DFT results

| Crystal | System | Theory | Remark | Segregation energy from an interstitial site in bulk Ru (negative if bound) [eV] |
|---|---|---|---|---|
| B at the Σ13 (314̄0) symmetric tilt grain boundary about [0001] in hcp Ru | ground-state interstitial site, Γ = 1/0.83 atoms/nm² | r2SCAN | this method missed its lab check | -1.81 |